Simulation summary

Compound  Space group  Functional  Remark  Result
V7Au  Pm-3  DFT (r2SCAN)  -  DOS at EF 1.19 per eV per atom
ordered Rb0.25Li0.75NO3  R32, rhombohedral  DFT (r2SCAN)  -  valence-band separation Ev1 − Ev2 0.44 eV
Sc3Fe2Sn4  C2/m, monoclinic  DFT (r2SCAN)  -  average QTAIM charge of Sc 1.48 e; average QTAIM charge of Fe -0.28 e; average QTAIM charge of Sn -0.97 e
CsRb2K3F6  C2/m, monoclinic  DFT (r2SCAN)  -  convex hull distance ΔE_hull 15 meV/atom; atomisation energy per atom 3.72 eV atom⁻¹; density ρ 3.47 g/cm³
Sr2YNpO6  P21/c, monoclinic  DFT (r2SCAN)  -  hole effective mass along the c axis 6.8 m_0; hole eff. mass (b direction) 8.4 m_0
FeAsSe  Pmn21, orthorhombic  DFT (r2SCAN)  -  minimum Fe–As interatomic distance 2.34 Å; minimum Fe–Se interatomic distance 2.38 Å
Ba3CeTh2N6  C2/m, monoclinic  DFT (r2SCAN)  -  average QTAIM charge of Ba 1.34 e; average QTAIM charge of Ce 2.00 e; average QTAIM charge of Th 2.35 e; average QTAIM charge of N -1.79 e
KAgZrSeS2  P21/m, monoclinic  DFT (r2SCAN)  -  electron DOS effective mass 1.3 m_0; effective density of states in the conduction band at 300 K 3.7e+19 cm⁻³; gap to the next-higher conduction band 0.20 eV; effective mass of holes 0.80 m_0; hole DOS effective mass 1.4 m_0; valence band effective density of states Nv at 300 K 4.3e+19 cm⁻³
YRuIrGa2  I-4m2, tetragonal  DFT (r2SCAN)  metallic, and in good metals electrons carry most of the heat  electronic thermal conductivity κe at 300 K estimated using the Wiedemann-Franz law 14 W/mK; bulk/shear modulus ratio 3.56; longitudinal speed of sound 4.40 km s⁻¹; speed of sound (transverse waves) 1.99 km s⁻¹; average sound velocity 2.24 km s⁻¹; Debye temperature TD 256 K; minimum phonon thermal conductivity 0.68 W/mK
Na3Co(NO2)6  R-3, rhombohedral  r2SCAN+U  -  average Bader volume of Na 8.5 Å³; average Bader volume of Co 8.1 Å³; average Bader volume of N 7.3 Å³; average Bader volume of O 15.1 Å³
ScNi5As  P4/mmm, tetragonal  DFT (r2SCAN)  -  free-carrier plasma frequency 2.65 eV; square root of the mean-square Fermi velocity 3.66 ×10⁵ m/s; product of electrical resistivity ρ and carrier mean free path λ 31.1 ×10⁻¹⁶ Ω m²; min. plasma freq. 2.47 eV; maximum plasma frequency 2.98 eV; ρ0λ along the best axis 25.6 ×10⁻¹⁶ Ω m²
PdCu5Ge2  Pbam, orthorhombic  DFT (r2SCAN)  -  ε1 at 633 nm -13; ε″(633 nm) 8.4
ScTaPt2Sn2  Pmn21, orthorhombic  DFT (r2SCAN)  -  valence-band separation Ev1 − Ev2 0.16 eV
CaAu2Bi  Fm-3m, cubic  DFT (r2SCAN)  -  imaginary part of the interband dielectric function at 0.5 eV 43; imaginary part of the interband dielectric function at 0.75 eV 28; imaginary part of the interband dielectric function at 1 eV 28; imaginary part of the interband dielectric function at 1.25 eV 29; imaginary part of the interband dielectric function at 1.5 eV 24; imaginary part of the interband dielectric function at 2 eV 13
Ti2Zn  Cmcm  DFT (r2SCAN)  -  average interband dielectric loss factor ε″ over the 800–2500 nm band 34
YbMgNiH4  P213, cubic  r2SCAN shifted to the HSE06 gap  -  α_dir(589 nm) 0.00 per μm; limiting efficiency of a 0.5-micrometre-thick solar cell based on the direct absorption spectrum 11.6 %